P63/mmc Ta2GaC(0001)/Fm-3m ZrO2(111) Schottky contact
functional: r2SCAN+rVV10 with HSE06 band edges
remark: this method failed a lab check: a barrier's change between two metals on one substrate
electron injection barrier: 0.99 eV
hole injection barrier: 4.01 eV

S substituting for Si at the Al(001)/Si(001) interface, incorporated dose: 1.69x10^14 at/cm2
functional: HSE06
remark: a lone dopant may differ; an idealized interface; the same calculation in r2SCAN failed its lab check
n-type Schottky barrier height: 0.39 eV
Schottky barrier height for holes: 0.76 eV

Pm-3m ZrRh3(100) on P63/mmc CuAlO2(10-10)
functional: r2SCAN+rVV10 with HSE06 band edges
remark: this method failed a lab check: a barrier's change between two metals on one substrate
electron injection barrier: 1.75 eV
hole injection barrier: 1.75 eV

Pm-3m LaZn(100)/P-421m AgYTe2(001) Schottky contact
functional: r2SCAN+rVV10 with HSE06 band edges
remark: this method failed a lab check: a barrier's change between two metals on one substrate
electron injection barrier: 0.24 eV
hole injection barrier: 1.20 eV

Ti5Ge3 on InAlAs2(001)
functional: r2SCAN with HSE06 band edges
remark: this method failed a lab check: a barrier's change between two contacts on one III–V crystal; this method failed a lab check: a barrier's change between two nitrides or other such compounds on Si or Ge
electron injection barrier: 0.71 eV
hole injection barrier: 0.65 eV

Fm-3m ZrN(100)/Fd-3m Ge(100) Schottky contact
functional: r2SCAN+rVV10 with HSE06 band edges
remark: this method failed a lab check: a barrier's change between two metals on one substrate
electron injection barrier: 0.87 eV
hole injection barrier: -0.20 eV

P6/mmm YSi2(11-20)/R-3m KErS2(0001) Schottky contact
functional: r2SCAN+rVV10 with HSE06 band edges
remark: this method failed a lab check: a barrier's change between two metals on one substrate; 4f levels left out
electron injection barrier: 2.85 eV
hole injection barrier: 0.35 eV

MgIr2 on Ge(111)
functional: r2SCAN with HSE06 band edges
remark: this method failed its lab check
electron injection barrier: 0.66 eV
hole injection barrier: 0.00 eV

AuGa2 on c-BN(001)
functional: r2SCAN with HSE06 band edges
remark: this method failed its lab check
electron injection barrier: 3.90 eV
hole injection barrier: 1.88 eV

P-421c Pd4Se(100) on F-43m GaAs(110)
functional: r2SCAN+rVV10 with HSE06 band edges
remark: this method failed a lab check: a barrier's change between two metals on one substrate
electron injection barrier: 0.60 eV
hole injection barrier: 0.70 eV

V2Ga5 on SiGe(110)
functional: r2SCAN with HSE06 band edges
remark: this method failed its lab check
electron injection barrier: 0.79 eV
hole injection barrier: 0.24 eV

P42/mnm RuO2(110) on Pnnm PtO2(110)
functional: r2SCAN+rVV10 with HSE06 band edges
remark: this method failed a lab check: a barrier's change between two metals on one substrate
electron injection barrier: 0.87 eV
hole injection barrier: 1.25 eV